Simulation summary

SCAN predicts that ScAuGe (space group F-43m) has an energy of formation of -0.97 eV per atom. r²SCAN gives BaPdSc2O6 (space group P-1) an energy of formation of -2.68 eV per atom. r²SCAN gives Ta3O4N (space group P321) an energy of formation of -2.47 eV per atom. HSE06 predicts that BiFeO3 (space group R-3) has an energy of formation of -1.32 eV per atom.